According to hybrid DFT (HSE06), the (100) face of MgMnP [P4/nmm] (5.6 Å slab) has an electronic DOS in a window of about ±0.2 eV centered on the Fermi energy of 0.128 states/eV per atom, an electron spin polarization in an energy window around E_F of 64.59 % and a maximum local spin moment of 4.041 μB. At the DFT-LDA level, the (10-10) face of Zr3CuAl3Si2 [P-62m] (17.4 Å slab) shows an electronic DOS in a window of about ±0.2 eV centered on the Fermi energy of 0.523 states/eV per atom. According to DFT (r2SCAN), the (11-20) surface of PtAuAg2 [R-3m] (5.6 Å film) (remark: doubtful) has an electronic DOS in a window of about ±0.2 eV centered on the Fermi energy of 0.512 states/eV per atom. According to vdW-DF3-opt1, Hf2Rh6C [Fm-3m] has an electronic DOS in a window of about ±0.2 eV centered on the Fermi energy of 0.674 states/eV per atom. At the r²SCAN+SOC level, the (100) face of BaRhIrSn2 [I-4m2] (4.4 Å slab) shows an electronic DOS in a window of about ±0.2 eV centered on the Fermi energy of 0.707 states/eV per atom. According to hybrid DFT (HSE06), the (100) surface of Pt2CuIn [I4/mmm] (6.0 Å film) has an electronic DOS in a window of about ±0.2 eV centered on the Fermi energy of 0.206 states/eV per atom. According to hybrid DFT (HSE06), the (100) surface of AgCu9 [C2/m] (8.1 Å film) (remark: doubtful) has an electronic DOS in a window of about ±0.2 eV centered on the Fermi energy of 0.288 states/eV per atom. At the hybrid DFT (HSE06) level, the (110) face of MgRhPdZn [F-43m] (6.4 Å slab) shows an electronic DOS in a window of about ±0.2 eV centered on the Fermi energy of 0.212 states/eV per atom. According to hybrid DFT (HSE06), Ti3TaMn2 [P4/mmm] has an electronic DOS in a window of about ±0.2 eV centered on the Fermi energy of 0.561 states/eV per atom. At the hybrid DFT (HSE06) level, the (010) surface of PdNiGe2 [P21/m] (3.5 Å film) shows an electronic DOS in a window of about ±0.2 eV centered on the Fermi energy of 0.355 states/eV per atom. At the hybrid DFT (HSE06) level, the (001) face of Nb6Mo5Rh [Immm] (20.3 Å slab) shows an electronic DOS in a window of about ±0.2 eV centered on the Fermi energy of 0.562 states/eV per atom. At the vdW-DF-C09 level, an ultrathin sheet of TiSnSe4 [C2/m] (1 monolayer) shows an electronic DOS in a window of about ±0.2 eV centered on the Fermi energy of 0.235 states/eV per atom.